Simulation summary

Formula & Space group & System & Functional & Remark & Formation energy [eV] \\
\hline
Al4NAs3 & C2 & neutral H interstitial, 48-atom cell, from the pure elements & HSE06 & doubtful: it includes the strain energy of another functional's geometry & -0.24 \\